Computed values

TiSi2 (Cmcm), free-standing 1.78 nm thick (001) film, 10 atomic layers
functional: RPBE on rescaled r²SCAN geometries
remark: not checked against measurements
E − E_bulk per atom at 0 K: 0.141 eV/atom
excess energy normalized by the nominal surface area at 0 K: 1.39 J/m2

Cu3Al (Pmmn), freestanding nanowire (growth direction [010], diameter 0.49 nm), 8-atom periodic unit of composition Al2Cu6, a shorter than b
functional: PBEsol on rescaled r²SCAN geometries
remark: not checked against measurements; run without spin, though it may be magnetic
E − E_bulk per atom at 0 K: 1.150 eV/atom
excess energy normalized by the nominal surface area at 0 K: 1.88 J/m2